First-principles data

| crystal | system | method | remark | BE(Hf 4f7/2) relative to E$_{vac}$ of the surface prior to adsorption (single-line experimental calibration) [eV] |
|---|---|---|---|---|
| bare monoclinic HfO2(001) | surface Hf atom (bonded to 4 O, and to 2 O of the adsorbate; 0.9 Å below the adsorbate-free surface's top heavy atom) beside intact adsorbed RuO4, coverage 0.95 per nm² | HSE06 ΔSCF on r2SCAN+rVV10 geometries | its lab check passed, but had no case like this; the surface is metastable, as it has a lower form; its calibration, in a metal, may not carry over; a bond of the surface opens; less sure for a transition metal in a compound | 22.05 |